Simulation summary

amorphous 2:1:1 indium-gallium-zinc oxide, O atom (bonded to 3 In and 1 Zn; 3.48 Å from the defect) at an O vacancy (charge +2; the missing O was bonded to 2 In and 1 Ga; nearest metals In at 2.2 Å, Ga at 2.9 Å, Zn at 3.2 Å, In at 3.4 Å and Ga at 3.8 Å)
functional: DFT (r2SCAN)
remark: such values missed their lab check; a learned potential made the glass
quadrupole coupling C_Q of ¹⁷O: 2.10 MHz
field-gradient asymmetry η: 0.84

amorphous In-Ga mixed oxide with a molar In-to-Ga ratio of 1:2, O atom (bonded to 2 In and 2 Ga; 2.43 Å from the defect) at an O vacancy (charge +2; the missing O was bonded to 1 In and 2 Ga; nearest metals In at 1.9 Å, Ga at 2.0 Å, Ga at 2.1 Å, In at 3.3 Å and In at 3.4 Å)
functional: HSE06 on r2SCAN geometries
remark: such values missed their lab check; a learned potential made the glass; includes a lasting rearrangement of the glass
quadrupole coupling C_Q of ¹⁷O: -1.38 MHz

amorphous In-Zn mixed oxide with a molar In-to-Zn ratio of 1:5, O atom (bonded to 2 In and 2 Zn at 1.96 to 2.18 Å), non-defective cell, melt-quench realization 1
functional: r2SCAN with semicore states
remark: such values missed their lab check; a learned potential made the glass
quadrupole coupling C_Q of ¹⁷O: 1.61 MHz

In₂O₃ in the amorphous phase, O atom (bonded to 4 In at 2.11 to 2.28 Å), non-defective cell, melt-quench realization 3
functional: DFT (r2SCAN)
remark: such values missed their lab check; a learned potential made the glass
quadrupole coupling C_Q of ¹⁷O: 1.89 MHz
field-gradient asymmetry η: 0.89

a-InGaZnO₄ at a low density of 4.75 g/cm³, O atom (bonded to 1 Ga and 2 Zn; 3.17 Å from the defect) at an O vacancy holding one H (charge -1; as H on metal; the missing O was bonded to 2 In and 1 Zn; nearest metals In at 2.1 Å, In at 2.1 Å, Zn at 2.2 Å, Zn at 2.7 Å and Zn at 3.6 Å)
functional: HSE06 on r2SCAN geometries
remark: such values missed their lab check; a learned potential made the glass; metals trap two of the electrons, and in HSE06 such forms are almost never as stable as charge +1
quadrupole coupling C_Q of ¹⁷O: 4.53 MHz

amorphous 4:2:3 indium-gallium-zinc oxide, O atom (bonded to 2 In and 2 Zn; 2.86 Å from the defect) at an O vacancy holding one H (charge -1; as H on metal; the missing O was bonded to 2 In and 1 Ga; nearest metals In at 1.9 Å, In at 2.1 Å, Ga at 2.9 Å, In at 3.1 Å and Ga at 3.2 Å)
functional: HSE06 on r2SCAN geometries
remark: such values missed their lab check; a learned potential made the glass; it may ionize in a larger cell; metals trap two of the electrons, and in HSE06 such forms are almost never as stable as charge +1; includes a lasting rearrangement of the glass
quadrupole coupling C_Q of ¹⁷O: -3.19 MHz

amorphous 1:3:2 indium-gallium-zinc oxide, O atom (bonded to 2 Ga and 1 Zn; 3.02 Å from the defect) at an O vacancy holding two H (charge +2; as one H on metal and a hydroxyl; the missing O was bonded to 2 Ga and 1 Zn; nearest metals Ga at 1.9 Å, Ga at 2.0 Å, Zn at 2.9 Å, Ga at 3.3 Å and Ga at 3.3 Å)
functional: DFT (r2SCAN)
remark: such values missed their lab check; a learned potential made the glass
quadrupole coupling C_Q of ¹⁷O: 5.34 MHz
field-gradient asymmetry η: 0.68

amorphous In-Zn mixed oxide with a molar In-to-Zn ratio of 1:1, O atom (bonded to 3 In and 1 Zn; 3.07 Å from the defect) at an O vacancy holding two H (charge +2; as one H on metal and a hydroxyl; the missing O was bonded to 4 In; nearest metals In at 2.0 Å, In at 2.1 Å, In at 2.4 Å, In at 2.6 Å and In at 3.5 Å)
functional: HSE06 on r2SCAN geometries
remark: such values missed their lab check; a learned potential made the glass
quadrupole coupling C_Q of ¹⁷O: 2.90 MHz

amorphous 2:2:1 indium-gallium-zinc oxide, O atom (bonded to 1 In, 1 Ga and 1 Zn; 3.30 Å from the defect) at interstitial H (charge +1; as a hydroxyl; nearest metals Ga at 2.4 Å, In at 2.5 Å, Ga at 2.7 Å, Ga at 2.8 Å and In at 3.2 Å)
functional: LAK on r2SCAN geometries
remark: such values missed their lab check; a learned potential made the glass
quadrupole coupling C_Q of ¹⁷O: 4.96 MHz

amorphous 3:1:2 indium-gallium-zinc oxide, O atom (of a hydroxyl; neighbours In at 2.20 Å (which has 6 O), In at 2.23 Å (6 O), In at 2.27 Å (5 O); H at 0.999 Å; 1.0 Å from the defect) at interstitial H (charge +1; as a hydroxyl; nearest metals In at 2.6 Å, In at 2.6 Å, In at 2.7 Å, Ga at 2.8 Å and Ga at 2.9 Å)
functional: LAK on r2SCAN geometries
remark: such values missed their lab check; a learned potential made the glass
quadrupole coupling C_Q of ¹⁷O: -4.64 MHz
field-gradient asymmetry η: 0.54

amorphous Ga-Zn mixed oxide with a molar Ga-to-Zn ratio of 5:1, O atom (bonded to 3 Ga at 1.87 to 1.89 Å), non-defective cell, melt-quench realization 1
functional: LAK on r2SCAN geometries
remark: such values missed their lab check; a learned potential made the glass
quadrupole coupling C_Q of ¹⁷O: 6.00 MHz

amorphous In-Ga mixed oxide with a molar In-to-Ga ratio of 1:1, O atom (bonded to 3 Ga; 1.45 Å from the defect) at an O vacancy (charge +2; the missing O was bonded to 1 In and 2 Ga; nearest metals Ga at 1.7 Å, Ga at 1.8 Å, In at 2.1 Å, Ga at 3.0 Å and Ga at 3.2 Å)
functional: HSE06 on r2SCAN geometries
remark: such values missed their lab check; a learned potential made the glass
quadrupole coupling C_Q of ¹⁷O: 4.83 MHz

amorphous 5:1:6 indium-gallium-zinc oxide, O atom (bonded to 2 In and 2 Zn; 3.48 Å from the defect) at an O vacancy holding two H (charge 0; as two H on metals; the missing O was bonded to 1 In, 1 Ga and 1 Zn; nearest metals Zn at 1.9 Å, Ga at 1.9 Å, In at 2.3 Å, Zn at 3.4 Å and Zn at 3.5 Å)
functional: LAK on r2SCAN geometries
remark: such values missed their lab check; a learned potential made the glass
quadrupole coupling C_Q of ¹⁷O: 2.29 MHz

amorphous Ga-Zn mixed oxide with a molar Ga-to-Zn ratio of 1:2, O atom (bonded to 1 Ga and 3 Zn; 2.72 Å from the defect) at an O vacancy (charge 0; the missing O was bonded to 1 Ga and 3 Zn; nearest metals Zn at 1.5 Å, Ga at 1.7 Å, Zn at 2.0 Å, Zn at 3.1 Å and Zn at 3.2 Å)
functional: HSE06 on r2SCAN geometries
remark: such values missed their lab check; a learned potential made the glass
quadrupole coupling C_Q of ¹⁷O: -1.66 MHz

amorphous In-Ga-Zn oxide (In:Ga:Zn = 2:1:2), O atom (bonded to 2 In, 1 Ga and 1 Zn at 1.98 to 2.28 Å), defect-free, quenched sample 4
functional: r2SCAN with semicore states
remark: such values missed their lab check; a learned potential made the glass
quadrupole coupling C_Q of ¹⁷O: 3.33 MHz

amorphous 1:2:1 indium-gallium-zinc oxide, O atom (bonded to 1 Ga and 2 Zn; 3.88 Å from the defect) at interstitial H (charge -1; as H on metal; nearest metals Zn at 1.5 Å, Ga at 2.1 Å, In at 3.3 Å, Zn at 3.4 Å and Ga at 3.5 Å)
functional: DFT (r2SCAN)
remark: such values missed their lab check; a learned potential made the glass; usually not the lowest form at this charge; includes a lasting rearrangement of the glass
quadrupole coupling C_Q of ¹⁷O: 4.48 MHz
field-gradient asymmetry η: 0.29